Computed values

hexagonal Ba4OBr6 [P6_3mc, No. 186], Cs dopant on a Ba site (10-fold site), 1 in 16 | DFT (r2SCAN) | total spin magnetic moment of the cell: 1 Bohr magnetons | maximum local spin moment: 0.889 Bohr magnetons
rhombohedral Cd7Se5Te2 [R3m, No. 160], In dopant on a Cd site (site 7 of 7), 1 in 21 | DFT (PBEsol) (remark: doubtful) | total spin magnetic moment of the cell: 0.323 Bohr magnetons | maximum local spin moment: 0.060 Bohr magnetons
tetragonal ordered LiCl0.5Br0.5 [P-4m2, No. 115], Te dopant on a Br site, 1 in 8 | PBEsol+SOC | total spin magnetic moment of the cell: 0.998 Bohr magnetons | maximum local spin moment: 0.397 Bohr magnetons | largest single-atom μ_orb (magnitude): 0.373 Bohr magnetons
Li2ZnSnSe4 [Pc], Pb substituting for Li (site 1 of 2), 1 in 8 | DFT (PBEsol) (remark: doubtful) | total spin magnetic moment of the cell: 0.287 Bohr magnetons | maximum local spin moment: 0.042 Bohr magnetons
trigonal InGaAl4P6 [P3m1, No. 156], neutral P vacancy (site 4 of 6), 48-atom cell | hybrid DFT (HSE06) (remark: doubtful) | total spin magnetic moment of the cell: 0.500 Bohr magnetons | maximum local spin moment: 0.037 Bohr magnetons
monoclinic Y4OsBr4 [C2/c, No. 15], Re dopant on an Os site, 1 in 4 | r2SCAN+rVV10 (remark: doubtful) | total spin magnetic moment of the cell: 0.334 Bohr magnetons | maximum local spin moment: 0.015 Bohr magnetons
rhombohedral MgTe (magnesium telluride) [R3m, No. 160], P dopant on a Te site (site 3 of 3), 1 in 12 | DFT-LDA (remark: doubtful) | total spin magnetic moment of the cell: 0.458 Bohr magnetons | maximum local spin moment: 0.082 Bohr magnetons
c-zirconium(IV) nitride [I-43d, No. 220], Rh dopant on a Zr site, 16.7% Rh | AK13 | total spin magnetic moment of the cell: 0.991 Bohr magnetons | maximum local spin moment: 0.483 Bohr magnetons
trigonal MgCd2Zn3S6 [P3m1, No. 156], As dopant on a S site (site 3 of 6), 1 in 24 | DFT (PBEsol) (remark: doubtful: the moment doesn't fit the electron count, so bands are partly filled on this k-mesh) | total spin magnetic moment of the cell: 0.556 Bohr magnetons | maximum local spin moment: 0.160 Bohr magnetons
Ba3SrFe2O9 [P-3m1], neutral Fe vacancy, 45-atom cell | optB88-vdW (remark: not the ground state) | total spin magnetic moment of the cell: 20 Bohr magnetons | maximum local spin moment: 2.245 Bohr magnetons
triclinic SiO2 (silica) [P1, No. 1], Nb dopant on a Si site (site 2 of 4), 25% Nb | DFT-LDA | total spin magnetic moment of the cell: 1 Bohr magnetons
orthorhombic Ba5Pd2Sn [Fmmm, No. 69], K dopant on a Ba site (site 3 of 3), 1 in 20 | DFT (r2SCAN) (remark: doubtful: the moment doesn't fit the electron count, so bands are partly filled on this k-mesh) | total spin magnetic moment of the cell: 2.888 Bohr magnetons | maximum local spin moment: 0.059 Bohr magnetons
FeVP2O8F2 [P-1], neutral F vacancy, 28-atom cell | SCAN+rVV10 | total spin magnetic moment of the cell: 11 Bohr magnetons | maximum local spin moment: 4.210 Bohr magnetons
In2Al3P5 [Cm], neutral In-on-P antisite (site 5 of 5), 30-atom cell | RS-DDH | total spin magnetic moment of the cell: 2 Bohr magnetons | maximum local spin moment: 0.333 Bohr magnetons
monoclinic Ca2MnSbO6 [C2/m, No. 12], neutral H interstitial, 40-atom cell | DFT (r2SCAN) (remark: not the ground state) | total spin magnetic moment of the cell: 17 Bohr magnetons | maximum local spin moment: 3.730 Bohr magnetons
rhombohedral RbCrC2O6 [R-3, No. 148], B dopant on a C site, 1 in 8 | r2SCAN+rVV10 | total spin magnetic moment of the cell: 11 Bohr magnetons | maximum local spin moment: 2.583 Bohr magnetons
triclinic CaMnP2O7 (calcium manganese pyrophosphate) [P-1, No. 2], F dopant on an O site (site 7 of 7), 1 in 28 | DFT-LDA | total spin magnetic moment of the cell: 19 Bohr magnetons | maximum local spin moment: 4.798 Bohr magnetons
orthorhombic LaGaO3 [Pnma], Cu substituting for Ga, 1 in 8 | r2SCAN+D4 | total spin magnetic moment of the cell: 2 Bohr magnetons | maximum local spin moment: 1.018 Bohr magnetons
monoclinic Ga2Al4AsSb5 [C2, No. 5], neutral Sb vacancy (site 1 of 5), 36-atom cell | mBEEF (remark: doubtful: the moment doesn't fit the electron count, so bands are partly filled on this k-mesh) | total spin magnetic moment of the cell: 0.833 Bohr magnetons | maximum local spin moment: 0.060 Bohr magnetons
monoclinic ordered Sr1.25Ca0.75Si [Pm, No. 6], neutral Sr vacancy (site 1 of 5), 24-atom cell | DFT (r2SCAN) | total spin magnetic moment of the cell: 1.998 Bohr magnetons
trigonal Rb2RhF6 [P-3m1, No. 164], Ba dopant on a Rb site, 1 in 6 | HLE16 | total spin magnetic moment of the cell: 1.998 Bohr magnetons | maximum local spin moment: 0.507 Bohr magnetons
orthorhombic ScZnCrO4 [Imma, No. 74], neutral Zn-on-Sc antisite defect, 28-atom cell | SOGGA (remark: doubtful) | total spin magnetic moment of the cell: 0.009 Bohr magnetons | maximum local spin moment: 2.497 Bohr magnetons
delafossite copper indium oxide, Ru dopant on an In site, 1 in 7 | LAK | total spin magnetic moment of the cell: 1 Bohr magnetons | maximum local spin moment: 0.859 Bohr magnetons
trigonal Mg2SiO4 (magnesium orthosilicate) [P-3m1, No. 164], Ir dopant on a Mg site (site 1 of 2), 1 in 12 | DFT (r2SCAN) | total spin magnetic moment of the cell: 0.999 Bohr magnetons | maximum local spin moment: 0.847 Bohr magnetons